Simulation summary

We ran r2SCAN meta-GGA on a neutral magnesium-site vacancy (8-fold site) in Ba3SrMg4 [#123] (32-atom cell, from the pure elements) and found that its formation energy is 0.47 eV.